Computed values

Calculations on ZrMn6Ga6 (space group Imm2) with r2SCAN meta-GGA yield a net magnetization of 0.00 Bohr magnetons per atom. Calculations on rhombohedral HfNb(PO4)3 (space group R3c) with r2SCAN shifted to the HSE06 gap yield an ordinary refractive index at 589 nm of 1.76 and an index of refraction along c at a wavelength of 589 nm of 1.75. With r2SCAN+rVV10, we obtain for orthorhombic Cd(IO3)2 (space group P212121) a number of electrons in occupied 4d states per Cd atom of 9.9, an occupied Cd 4d band center relative to the valence band maximum of -5.89 eV, a number of electrons in occupied 5p states per I atom of 2.2, an occupied I 5p band center relative to the valence band maximum of -4.94 eV, a number of electrons in occupied 2p states per O atom of 5.0 and an occupied O 2p band center relative to the valence band maximum of -2.25 eV. With r2SCAN+U, we obtain for jarosite-type RbFe3(SeO4)2(OH)6 an average partial charge on rubidium by Bader partitioning of 0.89 e, an average partial charge on iron by Bader partitioning of 2.01 e, an average partial charge on hydrogen by Bader partitioning of 0.61 e, an average partial charge on selenium by Bader partitioning of 2.99 e and an average partial charge on oxygen by Bader partitioning of -1.19 e. Calculations on tetragonal SrZnSbH (space group P4/nmm) with r2SCAN meta-GGA yield an interband absorption onset energy of 2.14 eV, a solar-weighted absorptance of an optically thick sample of 64 %, a visible light transmittance of a 10 nm film of 46 %, a hyperbolic bandwidth of 0.00 eV and an interband ε2 averaged over 800–2500 nm of 0.03. Calculations on orthorhombic intermetallic MgCoNi (space group Imma) with r2SCAN meta-GGA yield a magnetic moment on the magnesium atom of -0.06 μB, a magnetic moment on the cobalt atom of 1.86 μB and a magnetic moment on the nickel atom of 0.52 μB. Calculations on monoclinic intermetallic Ti2Ta2Nb3 (space group C2/m) with r2SCAN meta-GGA yield a ρλ product along the least favorable axis of 9.58 ×10⁻¹⁶ Ω m². Calculations on tetragonal Sr2Ni4GaGe3 (strontium nickel gallium germanide) (space group P-4m2) with r2SCAN meta-GGA yield a modulus of the gallium nuclear quadrupole coupling e²Qq/h of 15.3 MHz and a position of the highest-frequency peak in the gallium NQR spectrum of 7.63 MHz.